First-principles data

Task: estimate the HSE result for a native nitrogen interstitial (Nᵢ) in w-aluminum nitride (charge +1, spin 1, about Cs symmetry, nucleus: Al with 4 N at 1.85 to 1.92 Å, 1.92 Å from the atom with the most spin) (remark: the isotropic part lacks core polarization).
Answer: principal ²⁷Al hyperfine coupling of smallest magnitude 15.1 MHz, intermediate-magnitude principal component of A(²⁷Al) 15.4 MHz and largest-magnitude principal value of the ²⁷Al hyperfine tensor 28.2 MHz

Q: What does HSE give for aluminum-site lanthanum (La_Al) in corundum (alumina) (charge +2, spin 1, about C1 symmetry, nucleus: Al with 6 O at 1.84 to 1.98 Å, 1.88 Å from the atom with the most spin) (remark: the isotropic part lacks core polarization)?
A: The principal ²⁷Al hyperfine coupling of smallest magnitude is -5.78 MHz, the intermediate-magnitude principal component of A(²⁷Al) is -6.75 MHz and the largest-magnitude principal value of the ²⁷Al hyperfine tensor is -7.11 MHz.